Simulation summary

| Formula | Case | Theory | Si–N_LG distance (LG: leaving group) [angstrom] | Length of the new Si-F bond [angstrom] | Angle between the newly bound group and the leaving group at the reaction center [degrees] |
|---|---|---|---|---|---|
| intermediate in the aqueous cleavage of the Si-N bond of Si(OH)2-NH in the ring Si(OH)2NH(SiH2NH)3 (a cluster model of silicon nitride) by HF with H3O⁺ | 3 further explicit waters, etchant at 1 mol/L, its parts already together, associative path; at this point: adduct | B3LYP-D4/C-PCM | 1.869 | 1.731 | 87 |